DFT results

compound, space group, theory, electron mobility averaged over all directions at 300 K [cm²/Vs], ab-plane electron mobility μe at T = 300 K [cm²/Vs], electron mobility along the c axis at 300 K [cm²/Vs], "300 K hole mobility μp, avg. over crystal directions [cm²/Vs]", hole mobility in the ab plane at 300 K [cm²/Vs], mobility of holes in the c direction at 300 K [cm²/Vs]
hexagonal HfSiC2, P6_3mc, PBEsol on HSE06 bands + spin-orbit coupling, 260.6, 382.1, 17.44, 179.4, 241.5, 55.27